Simulation summary

Compound; System; Theory; Remark; Bader effective charge of the Zn being attacked [e]; Leaving O Bader charge [e]; Bader effective charge of the S atom originating from the molecule [e]; q_Bader(transferred H) [e]
a-InGaZnO₄; reaction Zn-O + H2S → Zn-SH + H-O of one molecule with one Zn-O bond, at one 2 Å bond picked for a low transition state, with the attacked Zn bonded to 4 O, and the leaving O to 1 Ga, 2 Zn and 1 In at angles of 111°, 120° and 122° to the bond, with the molecule beside it, before it reacts; r2SCAN+rVV10; "a learned potential made the glass; other bonds change too"; 1.28; -1.26; -0.03; 0.04